* GaCu₃Mg₂ (P6₃/mmc): PBEsol E_form -0.24 eV per atom